DFT results

formula & case & method & remark & result \\
\hline
β-Si$_{3}$N$_{4}$(10-10) surface with 4.5 NH$_{2}$ groups and 4.5 NH groups per nm² & etch step (*N)3Si(NH2) + HF(g) → (*N)2SiF(NH2) + *NH (HF breaking the Si-N back bond, with a neighbouring group of the surface as the proton's relay), periodic slab with a lateral area of 1.32 nm² & r²SCAN+rVV10 & charges from the smooth valence density & total Bader charge Q of the gas-derived atoms in the adsorbed-product structure -0.44 e \\
bare (10-10) surface of wurtzite ZnO & etch step CHF3(g) → CHF2 (on 1 O) + F (on 2 Zn) (CHF3 breaking its C-F bond), periodic slab with a lateral area of 1.34 nm² & r²SCAN+rVV10 & charges from the smooth valence density & total Bader charge of the gas-derived atoms at the transition state -0.14 e; total Bader charge Q of the gas-derived atoms in the adsorbed-product structure -0.21 e \\
α-cristobalite SiO2(101) with 4.9 single silanols per nm² & etch step (*O)3Si(SH) + H2O(g) → (*O)2Si(OH)(SH) + *OH (H2O breaking the Si-O back bond), 1.63 nm² cell & r²SCAN+rVV10 & charges from the smooth valence density & total Bader charge of the gas-derived atoms at the transition state -0.07 e; total Bader charge Q of the gas-derived atoms in the adsorbed-product structure -0.07 e \\
bare anatase TiO$_{2}$(101) slab & etch step SOCl2(g) → Cl (on 1 Ti) + SOCl (on 1 O and 1 Ti) (SOCl2 breaking its S-Cl bond), periodic slab with a lateral area of 1.16 nm² & r²SCAN+rVV10 & charges from the smooth valence density & total Bader charge of the gas-derived atoms at the transition state -0.10 e; total Bader charge Q of the gas-derived atoms in the adsorbed-product structure 0.10 e \\
bare (10-10)-oriented AlN substrate & etch step COF2(g) → COF (on 1 Al and 1 N) + F (on 1 Al) (COF2 breaking its C-F bond), periodic slab with a lateral area of 0.93 nm² & r²SCAN+rVV10 & charges from the smooth valence density & total Bader charge Q of the gas-derived atoms in the adsorbed-product structure -0.68 e \\
4H-SiC(0001), with one H on each top Si atom & etch step F2(g) → F (on the site's neighbour H) + F (on the site's own Si), with the surface's Si-H parted, which frees HF (the first reaction of F2 near the Si-C back bond of (*C)3SiH), 0.98 nm² cell & r²SCAN+rVV10 & on the hexagonally stacked one of this polytype's two terraces; charges from the smooth valence density & total Bader charge Q of the gas-derived atoms in the adsorbed-product structure -1.64 e \\
clean bixbyite In$_{2}$O$_{3}$(111) surface & etch step HF(g) → F (on 2 In) + H (on 1 O) (HF splitting its H-F bond, starting over In and O), periodic slab with a lateral area of 1.78 nm² & r²SCAN+rVV10 & charges from the smooth valence density & total Bader charge Q of the gas-derived atoms in the adsorbed-product structure -0.14 e \\
bare α-Al2O3(0001) & reaction AlMe3 → AlMe2* + Me* (dissociative adsorption), periodic cell with a 1.37 nm² cross section & r²SCAN+rVV10 & the path is probably at a poor site; charges from the smooth valence density & total Bader charge of the atoms that came from the gas (with the products adsorbed) 0.10 e \\